First-principles data

According to r2SCAN+rVV10, a 4-atom Zn cluster on bare TiN(100) (lowest flat-lying form) has a shortest Zn-Zn bond length in the cluster of 2.49 Å, a nearest-neighbour distance to surface N of 2.11 Å, a net atomic charge summed over the cluster, Bader method of -0.03 e, a net spin magnetization of the cluster by Hirshfeld partitioning of 0.0 Bohr magnetons and an E_adh (vs. isolated cluster at its as-adsorbed geometry, positive if bound) of 3.94 eV. At the r2SCAN+rVV10 level, a 6-atom Zn cluster on α-cristobalite SiO2(101) at 4.9 F nm⁻² (lowest-energy flat-lying configuration) (remark: the flat form isn't level) shows a shortest Zn-Zn bond length in the cluster of 2.55 Å, a nearest-neighbour distance to surface F of 3.17 Å, a net atomic charge summed over the cluster, Bader method of 0.15 e, a net spin magnetization of the cluster by Hirshfeld partitioning of 0.0 Bohr magnetons and an E_adh (vs. isolated cluster at its as-adsorbed geometry, positive if bound) of 0.56 eV.